Calculated properties

In the lab, Ce2W3O12 (C2/c) shows a density of 6.77 g/cm³ (monoclinic).
Q: What does r2SCAN+U give for monoclinic Ce<sub>2</sub>W<sub>3</sub>O<sub>12</sub> (cerium tungsten oxide) (C2/c)?
A: The shear modulus is 31.5 GPa, the Young's modulus is 81.4 GPa, the Poisson ratio is 0.29, the density is 6.69 g/cm³, the hydrostatic bulk modulus is 65.2 GPa and the universal anisotropy index is 0.56.